Calculated properties

- FrEuMnSe3 (space group Cmcm): r2SCAN+rVV10 mean Fr Bader volume 43.1 Å³, mean Eu Bader volume 19.0 Å³, mean Mn Bader volume 14.4 Å³, mean Se Bader volume 39.2 Å³
- CuHPO3·2H2O (space group P21/c): r2SCAN+rVV10 mean Cu Bader volume 9.4 Å³, mean H Bader volume 3.2 Å³, mean P Bader volume 3.7 Å³, mean O Bader volume 15.0 Å³
- LaIr2PdAl4 (space group R-3m): r²SCAN mean La Bader volume 24.7 Å³, mean Ir Bader volume 31.6 Å³, mean Pd Bader volume 18.6 Å³, mean Al Bader volume 8.7 Å³
- Sc2Mn2Ge2C (space group I4/mmm): r²SCAN mean Sc Bader volume 11.5 Å³, mean Mn Bader volume 10.8 Å³, mean Ge Bader volume 26.8 Å³, mean C Bader volume 11.4 Å³
- Ta6NbRu (space group I4/mmm): r²SCAN mean Ta Bader volume 17.0 Å³, mean Nb Bader volume 15.9 Å³, mean Ru Bader volume 20.2 Å³
- Na2LaAcS4 (space group P2/m): r2SCAN+rVV10 mean Na Bader volume 9.8 Å³, mean La Bader volume 21.3 Å³, mean Ac Bader volume 24.4 Å³, mean S Bader volume 35.7 Å³
- TlSc(SeO4)2 (space group C2/m): r²SCAN mean Tl Bader volume 31.1 Å³, mean Sc Bader volume 8.4 Å³, mean Se Bader volume 8.4 Å³, mean O Bader volume 17.0 Å³
- ScIr2Si2 (space group P4/nmm): r²SCAN mean Sc Bader volume 11.2 Å³, mean Ir Bader volume 24.4 Å³, mean Si Bader volume 9.5 Å³
- Mn3Pd4Sn (space group I4/mmm): r²SCAN mean Mn Bader volume 11.6 Å³, mean Pd Bader volume 18.1 Å³, mean Sn Bader volume 17.2 Å³
- CsTlSc2S4 (space group P-6m2): r²SCAN mean Cs Bader volume 32.3 Å³, mean Tl Bader volume 28.3 Å³, mean Sc Bader volume 10.3 Å³, mean S Bader volume 28.8 Å³
- AgMn2Te4 (space group Fd-3m): r2SCAN+rVV10 mean Ag Bader volume 24.6 Å³, mean Mn Bader volume 12.8 Å³, mean Te Bader volume 35.2 Å³
- La2Pd4AuAs3 (space group P-4m2): r²SCAN mean La Bader volume 21.8 Å³, mean Pd Bader volume 18.9 Å³, mean Au Bader volume 21.3 Å³, mean As Bader volume 19.8 Å³
- Ca2Ag3InGa4 (space group P-4m2): r²SCAN mean Ca Bader volume 15.1 Å³, mean Ag Bader volume 24.4 Å³, mean In Bader volume 23.5 Å³, mean Ga Bader volume 21.0 Å³
- GaSb3(PO4)6 (space group R3): r²SCAN mean Ga Bader volume 6.5 Å³, mean Sb Bader volume 8.4 Å³, mean P Bader volume 2.7 Å³, mean O Bader volume 15.6 Å³
- YRhPdGe2 (space group P4/nmm): r²SCAN mean Y Bader volume 15.7 Å³, mean Rh Bader volume 19.0 Å³, mean Pd Bader volume 21.0 Å³, mean Ge Bader volume 16.9 Å³
- Li4V3(CO3)6 (space group P-1): r2SCAN+U mean Li Bader volume 3.2 Å³, mean V Bader volume 8.7 Å³, mean C Bader volume 2.8 Å³, mean O Bader volume 13.8 Å³
- La5Ni2In (space group I4/mcm): r²SCAN mean La Bader volume 27.6 Å³, mean Ni Bader volume 24.7 Å³, mean In Bader volume 40.1 Å³
- ZrTa2Mo (space group Immm): r²SCAN mean Zr Bader volume 14.8 Å³, mean Ta Bader volume 19.4 Å³, mean Mo Bader volume 20.3 Å³
- CaSn3Br8 (space group R-3m): r2SCAN+rVV10 mean Ca Bader volume 13.8 Å³, mean Sn Bader volume 23.6 Å³, mean Br Bader volume 39.1 Å³
- GeI2 (space group P63mc): r2SCAN+rVV10 mean Ge Bader volume 19.2 Å³, mean I Bader volume 43.7 Å³
- HfTi4Se10 (space group P-3m1): r2SCAN+rVV10 mean Hf Bader volume 12.5 Å³, mean Ti Bader volume 9.6 Å³, mean Se Bader volume 28.9 Å³
- Cs3TlTe4 (space group Immm): r2SCAN+rVV10 mean Cs Bader volume 42.5 Å³, mean Tl Bader volume 38.3 Å³, mean Te Bader volume 52.9 Å³
- ScCoCuAl (space group F-43m): r²SCAN mean Sc Bader volume 10.1 Å³, mean Co Bader volume 18.5 Å³, mean Cu Bader volume 17.9 Å³, mean Al Bader volume 10.8 Å³
- C7H10Al3FNO12P3 (space group P-1): r2SCAN+rVV10 mean N Bader volume 11.2 Å³, mean H Bader volume 6.0 Å³, mean Al Bader volume 3.4 Å³, mean C Bader volume 10.1 Å³, mean P Bader volume 2.7 Å³, mean O Bader volume 17.1 Å³
- Ba2InAl4Ge3 (space group P-4m2): r²SCAN mean Ba Bader volume 26.7 Å³, mean In Bader volume 29.6 Å³, mean Al Bader volume 15.1 Å³, mean Ge Bader volume 32.2 Å³
- Li2Ca2Ta3O10 (space group I4/mmm): r²SCAN mean Li Bader volume 3.3 Å³, mean Ca Bader volume 12.5 Å³, mean Ta Bader volume 9.2 Å³, mean O Bader volume 14.5 Å³
- LiTlThTe3 (space group Cmcm): r2SCAN+rVV10 mean Li Bader volume 3.8 Å³, mean Tl Bader volume 32.4 Å³, mean Th Bader volume 24.0 Å³, mean Te Bader volume 46.2 Å³
- ZrMn3 (space group R-3m): r²SCAN mean Zr Bader volume 16.1 Å³, mean Mn Bader volume 16.0 Å³
- Sr2Rh4PdSb3 (space group P-4m2): r²SCAN mean Sr Bader volume 18.2 Å³, mean Rh Bader volume 21.5 Å³, mean Pd Bader volume 19.8 Å³, mean Sb Bader volume 23.3 Å³
- PuNi2GeH (space group Cmcm): r²SCAN mean Pu Bader volume 19.9 Å³, mean Ni Bader volume 13.1 Å³, mean Ge Bader volume 15.6 Å³, mean H Bader volume 5.3 Å³
- Fe4PtAl5 (space group P4/mmm): r²SCAN mean Fe Bader volume 17.8 Å³, mean Pt Bader volume 23.5 Å³, mean Al Bader volume 6.4 Å³
- VCrPt3 (space group C2/c): r²SCAN mean V Bader volume 9.6 Å³, mean Cr Bader volume 10.0 Å³, mean Pt Bader volume 17.8 Å³